First-principles data

Q: What does the RPA on a reaction (on r2SCAN's orbitals) give for Ir1 Si1 Ta1 (space group Pnma, no. 62)?
A: The exothermicity of N2 uptake (RPA) is 2.99 eV per molecule.

Task: estimate the the RPA on a reaction (on r2SCAN's orbitals) result for Ga1 Mn2 V1 (space group Fm-3m, no. 225).
Answer: exothermicity of N2 uptake (RPA) 4.36 eV per molecule

Task: estimate the the RPA on a reaction (on r2SCAN's orbitals) result for Ge6 Ir7 Sc4 (space group Im-3m, no. 229).
Answer: exothermicity of N2 uptake (RPA) 2.63 eV per molecule

Task: estimate the the RPA on a reaction (on r2SCAN's orbitals) result for Ir2 Ta1 Zn1 (space group I4/mmm, no. 139).
Answer: exothermicity of N2 uptake (RPA) 2.98 eV per molecule

Q: What does the RPA on a reaction (on r2SCAN's orbitals, with some energies from r2SCAN) give for B2 Co1 Ta1 (space group Pnma, no. 62) (remark: from its rivals)?
A: The exothermicity of N2 uptake (RPA) is 3.67 eV per molecule.

Task: estimate the the RPA on a reaction (on r2SCAN's orbitals) result for B2 Ni1 Ta1 (space group Pnma, no. 62).
Answer: exothermicity of N2 uptake (RPA) 4.04 eV per molecule

Q: What does the RPA on a reaction (on r2SCAN's orbitals) give for Ga6 Pt7 Sc4 (space group Im-3m, no. 229)?
A: The exothermicity of N2 uptake (RPA) is 3.98 eV per molecule.